RPBE//r2SCAN+rVV10 gives the reaction O-SiMe3* + O → O-SiMe2(CH2)* + OH (hydrogen abstraction by a radical; following O-H* + SiMe3(NMe2) → O-SiMe3* + HNMe2; the grafted Si is bonded to one O of the surface) on OH-terminated α-cristobalite SiO₂(101), 4.9 single SiOH/nm² (slab model with a 1.63 nm² lateral cell) (remark: not checked against measurements) an Ea (relative to the adsorbed state) of 0.05 eV, a ΔETS with reactants at infinite separation as reference of 0.03 eV, a reverse barrier from the adsorbed products of 0.22 eV and an overall activation energy, largest rise from any state to a later one, with desorption included of 0.05 eV. HSE06-D3(BJ)//r2SCAN+rVV10 gives the etch step (*Si)2(*SiH)Si(NH2) + H2O(g) → (*Si)2Si(NH2)(OH) + *SiH2 (H2O breaking the Si-Si dimer bond) on Si(100)-(2×1), with one H on each dimer atom (1.18 nm² cell) (remark: r2SCAN+rVV10 missed its lab check on barriers) a forward barrier from the adsorbed state of 1.34 eV, a saddle-point energy relative to the separated-reactant asymptote of 1.02 eV and a reverse activation energy of 1.91 eV. r2SCAN+rVV10 predicts that the reaction Br* + H* → HBr(g) (recombinative desorption) at an adatom and the nearest rest atom (Si-Br and Ge-H) on otherwise clean Si(111)-2×2 with adatoms (slab model with a 1.54 nm² lateral cell) (remark: this method missed its lab check on barriers; the saddle may be that of another motion) has an activation energy of 1.88 eV, a reverse barrier from the adsorbed products of 0.01 eV and an overall activation energy, largest rise from any state to a later one, with desorption included of 2.27 eV. RPBE//r2SCAN+rVV10 gives the reaction GeCl4(g) → GeCl3* + Cl* (dissociative adsorption) at two bonded surface atoms (bare Ge and bare Ge) on H-terminated Ge(110) except at the reaction site (slab model with a 1.36 nm² lateral cell) (remark: r2SCAN+rVV10 missed its lab check on barriers) an Ea (relative to the adsorbed state) of 0.44 eV, a ΔETS with reactants at infinite separation as reference of 0.69 eV, a reverse activation energy of 1.63 eV and an Ea,overall (largest energy increase from any state to a later one) of 0.69 eV.